DFT results

- Cd3HgS3Se (space group P3m1), neutral Se interstitial, 32-atom cell, from the pure elements: PBEsol E_f 1.39 eV